Simulation summary

LDA run on YSiB3O8 [P212121], window: 770 1250 finished: maximum IR mode intensity (770–1250 cm⁻¹) = 1169 km/mol per formula unit, total IR intensity per unit volume between 770 and 1250 cm⁻¹ = 80.52 km/mol per Å³, intensity of the strongest IR band in the 770–1250 cm⁻¹ region relative to the total IR intensity at all frequencies = 9 %, maximum zone-center phonon frequency without the nonanalytic correction = 1187 cm⁻¹
LDA run on BiSiB3O8 [P21/c, #14], window: 770 1250 finished: maximum IR mode intensity (770–1250 cm⁻¹) = 1249 km/mol per formula unit, total IR intensity per unit volume between 770 and 1250 cm⁻¹ = 82.92 km/mol per Å³, intensity of the strongest IR band in the 770–1250 cm⁻¹ region relative to the total IR intensity at all frequencies = 9 %, maximum zone-center phonon frequency without the nonanalytic correction = 1200 cm⁻¹